Calculated properties

[PET-OMAD-S+D3(BJ) (machine-learned potential)] Cd2Zn2S3Te (space group P3m1): modulus of rigidity (Hill average) = 18.23 GPa, Hill-averaged Young's modulus = 49.82 GPa, C11 = 80.94 GPa, C12 = 50.60 GPa, C13 = 44.41 GPa, C33 = 124.1 GPa
[PET-OMat-S (machine-learned potential)] PdNiSi₂ (space group P4mm): modulus of rigidity (Hill average) = 53.04 GPa, Hill-averaged Young's modulus = 143.3 GPa, C11 = 176.1 GPa, C12 = 156.4 GPa, C13 = 122.9 GPa, C33 = 301.0 GPa
[PET-OMAD-S (machine-learned potential)] ordered Al₀.₆₂₅In₀.₃₇₅P₀.₅As₀.₂₅Sb₀.₂₅ (space group Cm): modulus of rigidity (Hill average) = 30.35 GPa, Hill-averaged Young's modulus = 78.41 GPa, highest zone-center phonon frequency of the computed cell = 405.5 cm⁻¹, E_mix (ref. In₄P₂AsSb and Al₄P₂AsSb, both Pm) = 12.59 meV per atom, VRH Poisson's ratio = 0.292, empirically predicted hardness HV = 4.583 GPa
[MACE-MPA-0 (machine-learned potential)] ordered LuAl₀.₂₅Ga₀.₇₅O₃ (space group R3): modulus of rigidity (Hill average) = 74.27 GPa, Hill-averaged Young's modulus = 195.8 GPa, highest zone-center phonon frequency of the computed cell = 639.3 cm⁻¹, E_mix (ref. LuAlO₃ and LuGaO₃, both R32) = -0.879 meV per atom
[SevenNet-l3i5 (machine-learned potential)] Al₆GaBP₈ (space group F4̄3m): modulus of rigidity (Hill average) = 47.44 GPa, Hill-averaged Young's modulus = 122.0 GPa, highest zone-center phonon frequency of the computed cell = 458.6 cm⁻¹, E_mix (ref. Al₃GaP₄ and Al₃BP₄, both P4̄3m) = 29.27 meV per atom, VRH Poisson's ratio = 0.286, empirically predicted hardness HV = 7.164 GPa
[Stillinger-Weber (force field)] ordered CdTe₀.₂₅S₀.₇₅ (space group P4̄3m): modulus of rigidity (Hill average) = 33.65 GPa, Hill-averaged Young's modulus = 84.04 GPa, E_mix (ref. CdTe and CdS, both F4̄3m) = 33.92 meV per atom, VRH Poisson's ratio = 0.249, longitudinal sound velocity vl (polycrystalline) = 4.406 km/s, speed of sound (shear waves, polycrystal) = 2.548 km/s
[PET-OMat-S (machine-learned potential)] In₄NP₂As (space group R3m): modulus of rigidity (Hill average) = 29.02 GPa, Hill-averaged Young's modulus = 75.18 GPa, C11 = 99.98 GPa, C12 = 40.65 GPa, C13 = 36.20 GPa, C33 = 127.5 GPa
[PBEsol] Cd2SeS (space group Cm): modulus of rigidity (Hill average) = 16.09 GPa, Hill-averaged Young's modulus = 44.07 GPa, E_mix (ref. CdSe and CdS, both P63mc) = 2.726 meV per atom, VRH Poisson's ratio = 0.370, longitudinal sound velocity vl (polycrystalline) = 3.834 km/s, speed of sound (shear waves, polycrystal) = 1.744 km/s